Simulation summary

PBEsol ΔSCF on r2SCAN+rVV10 geometries gives a surface Hf atom (bonded to 6 O, and to N of the adsorbate; 1.4 Å below the adsorbate-free surface's top heavy atom; one of 2 alike) beside intact adsorbed N2H4 on bare monoclinic HfO2(-111) (coverage 0.76 per nm²) (remark: its lab check passed, but had no case like this; less sure for a transition metal in a compound) a ΔBE(Hf 4f7/2) vs. the substrate peak of 0.07 eV.